DFT results

According to HISS, phosphorus substituting for a threefold-coordinated silicon atom bonded to three nitrogen atoms close to the interface of SiO₂ on Si₃N₄ (6.8 Å into the a-Si₃N₄ from interface 1) (remark: one site in one model; a metastable level in HSE06; the same calculation in HSE06 missed its lab check) has a transition level above valence band of amorphous Si3N4 (+2/+1) of 2.53 eV, a transition level above valence band of amorphous Si3N4 (+1/0) of 1.69 eV, a transition level above valence band of amorphous Si3N4 (0/-1) of 4.23 eV and a transition level above valence band of amorphous Si3N4 (-1/-2) of 3.63 eV.
At the r2SCAN+rVV10 level, the reaction Hf* + 4 F* + 4 SiBr4(g) → Hf vacancy + HfBr4(g) + 4 SiFBr3(g) at a top Hf atom (originally bonded to 5 F and 1 O) on a-HfO₂ surface, F surface density 6.7 nm⁻² (1.19 nm^2 surface supercell) (remark: this method missed its lab check on which materials etch; one patch of a glass that a learned potential made; the surface is metastable, as it has a lower form) shows an overall reaction energy per atom removed of 2.88 eV.